Computed values

| formula | space group | system | theory | calculated direct band gap [eV] |
|---|---|---|---|---|
| In$_{2}$Al$_{5}$P$_{3}$As$_{4}$ | R3m, no. 160 | uniaxially strained by -4.5% along [0001], zero transverse strain | HSE | 2.237 |
| Zr$_{2}$SnS$_{2}$Se$_{4}$ | P3m1, no. 156 | - | LDA | 0.883 |
| CaPb$_{2}$Te$_{3}$ | Immm, no. 71 | - | HLE17 | 1.926 |
| CsZnTlF4 | I4mm | +2% uniaxial strain along [001] | GGA-PBEsol | 4.341 |